Computed values

With HSE06, we obtain for As incorporated on the Si sublattice adjacent to P incorporated on the Si sublattice in low quartz (silicon(IV) oxide) (charge -1, spin 1/2, about C1 symmetry, nucleus: O with 1 Si at 1.58 Å and 1 As at 2.07 Å, 2.07 Å from the atom with the most spin) (remark: this charge is never the stable one) a ¹⁷O principal hyperfine coupling constant (smallest in magnitude) of 7.39 MHz, a ¹⁷O A-tensor eigenvalue of intermediate magnitude of 9.33 MHz, a largest-magnitude principal value of the ¹⁷O hyperfine tensor of -19.9 MHz and an A_iso^core(¹⁷O) of 6.64 MHz.
Calculations on Al on Hf's site next to N on O's site in monoclinic HfO2 [P21/c] (charge +1, spin 1/2, on the O site with 3 Hf at a mean 2.08 Å, about C1 symmetry, nucleus: O with 3 Hf at 2.05 to 2.13 Å, 2.64 Å from the atom with the most spin) with HSE06 (remark: this charge is never the stable one) yield a ¹⁷O principal hyperfine coupling constant (smallest in magnitude) of -10.0 MHz, a ¹⁷O A-tensor eigenvalue of intermediate magnitude of -10.1 MHz, a largest-magnitude principal value of the ¹⁷O hyperfine tensor of -19.4 MHz and an A_iso^core(¹⁷O) of 2.10 MHz.
Calculations on C incorporated on the O sublattice adjacent to an O monovacancy in α-aluminum(III) oxide [R-3c] (charge -1, spin 1/2, about C1 symmetry, nucleus: O with 4 Al at 1.88 to 1.99 Å, 1.95 Å from the atom with the most spin) with HSE06 yield a ¹⁷O principal hyperfine coupling constant (smallest in magnitude) of -23.1 MHz, a ¹⁷O A-tensor eigenvalue of intermediate magnitude of -23.2 MHz, a largest-magnitude principal value of the ¹⁷O hyperfine tensor of -34.2 MHz and an A_iso^core(¹⁷O) of 2.40 MHz.
With HSE06, we obtain for Fe incorporated on the Ga sublattice in indium gallium zinc oxide [P2/m] (Ga and Zn ordered in rows, charge 0, spin 5/2, about Cs symmetry, nucleus: O with 1 Ga at 1.87 Å, 2 Zn at 1.98 Å and 1 Fe at 2.17 Å, 2.17 Å from the atom with the most spin) a ¹⁷O principal hyperfine coupling constant (smallest in magnitude) of -4.52 MHz, a ¹⁷O A-tensor eigenvalue of intermediate magnitude of -4.74 MHz, a largest-magnitude principal value of the ¹⁷O hyperfine tensor of -13.0 MHz and an A_iso^core(¹⁷O) of 1.80 MHz.